LAK predicts that WReS4 in P21/m (at 2 GPa) has a calculated band gap of 0.00 eV. DFT (LDA) predicts that pyrargyrite Ag3SbS3 in R3c (+2.4% biaxial strain in the (0001) plane) has a strain normal to the (0001) plane of -4.315 %. PET-OMat-S (machine-learned potential) predicts that CsBaSb4 in Pm (biaxially strained by -0.5% in the (100) plane) has a volume of 41.2 Å³ per atom. PET-OMat-S (machine-learned potential) predicts that CoFe in R-3m (+0.75% uniaxial strain along [0001]) has an energy relative to the unstrained cell of 0.409 meV/atom and a uniaxial stress, positive in tension of 1.529 GPa. DFT (LDA) predicts that B2NP in C2/m (at 1 GPa) (remark: doubtful: the gap is so narrow that the bands may be crossed or inverted) has a calculated band gap of 0.06 eV. DFT (r2SCAN) predicts that InAlGa2N3P in Pm (-3% biaxial strain in the (001) plane) has a lattice constant a of 5.459 Å, a lattice constant b of 3.326 Å, a lattice constant c of 6.030 Å, a density of 5.373 g/cm³, a mean distance to the nearest neighbour of 1.993 Å and a shortest distance from In to its first shell of neighbours of 2.097 Å. DFT-PBE predicts that Zr2SnPtS8 in C2/m has a volume of 23.3 Å³ per atom. DFT-PBEsol predicts that 6H-ZnS in P63mc (started as P63mc (form 2)) has an energy relative to the P63mc (form 1) structure of -0.13 meV/atom.